Calculations on the reaction Si-O + CH3OH → Si-OCH3 + H-O of one molecule with one Si-O bond in amorphous carbon-doped silicon oxide (SiCOH) with a methyl/Si molar ratio of unity (represented by Si<sub>22</sub>C<sub>22</sub>O<sub>33</sub>H<sub>66</sub>) (site selected for a low-energy activated complex, Si–O distance 1.63 Å, first shell of 3 O and 1 C for the attacked Si and 2 Si for the leaving O, Si–O–Si = 132°) with r2SCAN+rVV10 (remark: not checked against measurements; the glass is a bond-switching model) yield an energy of the molecule beside the bond before it reacts (relative to the free gas and the empty glass) of -0.56 eV. Calculations on NO on aminated monoclinic HfO<sub>2</sub>(001) bearing 3.8 nm⁻² bridging NH<sub>2</sub> and 3.8 nm⁻² bridging OH (undissociated, 0.95 molecules/nm²) with RPBE-D3//r2SCAN+rVV10 (remark: not checked against measurements; the surface is metastable, as it has a lower form) yield an adsorption energy (negative if bound) of -0.26 eV. Calculations on Ca migration by the vacancy mechanism in θ-Al2O3 (space group C2/m) (path: the lowest for long-range travel along one line, on Al's site, paired with a vacancy of Al, charge -4) with r²SCAN (remark: depends on the cell's size; a rival form or path lies close; not checked against measurements) yield a migration barrier at a hydrostatic volume change of -1.5% of 3.213 eV, a migration barrier at a hydrostatic volume change of +1.5% of 2.810 eV, a migration barrier at -2% biaxial strain in the (001) plane of 3.923 eV, a migration barrier at -1% strain under uniaxial stress along [100] of 3.051 eV and a migration barrier at +1% strain under uniaxial stress along [100] of 2.966 eV. With rev-vdW-DF2, we obtain for a single Pd adatom on F-terminated Si(111) (one F per surface Si atom) (remark: the same calculation in r2SCAN+rVV10 missed its lab check on metal adatoms; the adatom is metastable, as it's lower once it enters or rearranges the surface; it lies within the top layers, so is no ordinary adatom; an idealized termination) an adsorption energy from the free atom (negative if bound) of -3.092 eV.